Calculated properties

Compound & Space group & System & Method & Remark & 300 K lattice thermal conductivity at a defect density of 1E17 cm-3 [W m⁻¹ K⁻¹] & k$_{L}$ (300 K, defect conc. 1e18 cm⁻³) [W m⁻¹ K⁻¹] & κ$_{L}$ at 300 K with 1 × 10¹⁹ defects/cm³ [W m⁻¹ K⁻¹] & Lattice thermal conductivity at 300 K for a defect concentration of 1 × 10²⁰ cm⁻³ [W m⁻¹ K⁻¹] \\
\hline
4H-silicon carbide & P6$_{3}$mc & Li incorporated on the C sublattice ($\mathrm{Li_{C}}$), 4H, C(k) site, q = -1, off-center Li (vacancy-interstitial-like), no phonon-carrier scattering, orientational average & HSE06 (partly with r²SCAN force constants) + T-matrix and Boltzmann transport & the same calculation in r2SCAN missed its lab check on dopants that give free carriers; the defect's scattering is probably a little low; from a small supercell, whose images affect the defect strongly & 470 & 459 & 385 & 211 \\